Computed values

According to MACE-MPA-0 (machine-learned potential), BaSrCu2Ga2 in P-3m1 has an average volume per atom of 26.2 Å³/atom.
According to AM05, monoclinic SrMgAg2AlIn in #12 (remark: doubtful: it includes the strain energy of another functional's geometry) has a heat of formation of -0.24 eV per atom.
According to hybrid DFT (HSE06), B19 VPt in Pmma has a density of states N(E) averaged over approximately E_F ± 0.2 eV of 0.744 states/eV per atom and a mean magnitude of the group velocity on the Fermi surface of 4.146 10⁵ m/s.
At the MACE-MPA-0 (machine-learned potential) level, tetragonal HfAg5 in #123 shows a heat of formation of 0.02 eV per atom.
At the vdW-DF3-opt1 level, rhombohedral ordered In0.6Al0.4As in #160 (+3% uniaxial strain along [0001]) shows a strain energy E_s of 7.056 meV per atom and a uniaxial stress (tension positive) of 2.946 GPa.
According to hybrid DFT (HSE06), Ca2MnNi2 in C2/m has a heat of formation of -0.08 eV per atom.
According to DFT (r2SCAN), Pb2HgSeTe2 in P1 (remark: without LO-TO splitting) has an ω_max(Γ) of 142 cm^-1.
At the r2SCAN+SOC level, rhombohedral ordered Mg0.75Zn0.25Se0.5Te0.5 in #160 shows an average volume per atom of 28.7 Å³/atom.
According to PET-MAD-S 1.6 (machine-learned potential), Ti8Pd in I4/mmm has a heat of formation of -0.09 eV per atom.
According to DFT (r2SCAN), rhombohedral KTlGe2Br6 in #146 (remark: without LO-TO splitting) has an ω_max(Γ) of 212 cm^-1.
At the DFT (PBEsol) level, orthorhombic ordered In0.25Al0.75P in #25 (remark: without LO-TO splitting) shows an ω_max(Γ) of 437 cm^-1.
At the SevenNet-0 (machine-learned potential) level, orthorhombic Zr3VN4 in #25 (remark: without LO-TO splitting) shows an ω_max(Γ) of 620 cm^-1.
According to HISS+SOC, tetragonal NaCuInGaTe4 in #82 has a conduction-band effective mass of 0.14 m0.
According to DFT (PBEsol), orthorhombic BaIn2 in #74 has a heat of formation of -0.54 eV per atom.
According to revTPSS, orthorhombic MgHf2Pt2 in #71 has an average volume per atom of 18.3 Å³/atom.
At the r2SCAN+SOC level, orthorhombic Cu2HgSnSe2Te2 in #42 (+1% uniaxial strain along [010]) shows a density of states N(E) averaged over approximately E_F ± 0.2 eV of 0.070 states/eV per atom.